1. α-cristobalite SiO2(101) with 4.9 single silanols per nm², surface O atom (bonded to H and Si, and to Mn of the adsorbate; level with the adsorbate-free surface's top heavy atom) beside the adsorbed product of the step O-Mn(EtCp)* + H2O → O-Mn(OH)* + EtCpH (earlier: Mn(EtCp)2 binds at O-H and loses EtCp as EtCpH), coverage 0.61 per nm²: r²SCAN+rVV10 (remark: the product may have lower forms) O-H bond distance 0.97 Å, O-Si bond distance 1.66 Å, interatomic distance of the O-Mn bond (substrate to adsorbate) 2.24 Å